DFT results

SrZnGa₂O₅ (C2, no. 5) | LDA | electron effective mass 0.24 electron masses
K₂PtS₂ (Cmc2₁, no. 36) | PBEsol | electron effective mass 0.71 electron masses
Hf2ZrS5Se (Cm) | rVV10 (remark: doubtful) | electron effective mass 0.64 electron masses
Mg₂ZrO₄ (Imma, no. 74) | r2SCAN+D3(BJ)-ATM | electron effective mass 1.20 electron masses
Ca₂ZnO₃ (P2₁/m, no. 11) | PBEsol | electron effective mass 0.36 electron masses
Rb₂NaTlI₄ (P2/m, no. 10) | r2SCAN | electron effective mass 0.54 electron masses
Cd₆Te₄SSe (Cm, no. 8) | r2SCAN | electron effective mass 0.10 electron masses
NaAu₃HfTe₄ (P4̄3m, no. 215) | MS1 | electron effective mass 0.12 electron masses
BaSrBiI (R3m, no. 160) | HSE06 | electron effective mass 0.40 electron masses
CaSrNF (R3m) | PBEsol | electron effective mass 0.35 electron masses
CsNaCdSe₂ (I4̄m2, no. 119) | BLYP | electron effective mass 0.20 electron masses
Sr₆ZrO₈ (Fm3̄m, no. 225) | LDA | electron effective mass 0.60 electron masses
ZnTiF6 (Fm-3m) | MS-PBEl (remark: doubtful) | electron effective mass 8.33 electron masses
Cd₄SSe₂Te (P3m1, no. 156) | mBJ | electron effective mass 0.19 electron masses
Sn₂Pb₂SSe₃ (R3m, no. 160) | HSE06 | electron effective mass 0.19 electron masses
RbKTl₂Cl₄ (P2/m, no. 10) | PBEsol | electron effective mass 0.47 electron masses
RbGaGeBr₂Cl₄ (C2, no. 5) | r2SCAN | electron effective mass 1.05 electron masses
Pt₃S₄Se₂ (P3m1, no. 156) | MGGAC | electron effective mass 0.31 electron masses
HgCdZn2Te4 (P-4m2) | r2SCAN | electron effective mass 0.07 electron masses
In3P2Sb (I-4m2) | r2SCAN (remark: doubtful: the gap is so narrow that the bands may be inverted) | electron effective mass 0.03 electron masses
CIn₄Cl₆O (R3m, no. 160) | r2SCAN+D3(BJ)-ATM | electron effective mass 1.40 electron masses
KIn₃F₄ (Pm, no. 6) | PBEsol | electron effective mass 0.50 electron masses
LiRhSe2 (P-3m1) | MS2 (remark: doubtful) | electron effective mass 0.54 electron masses
BeZn4Se5 (I-4) | r2SCAN | electron effective mass 0.15 electron masses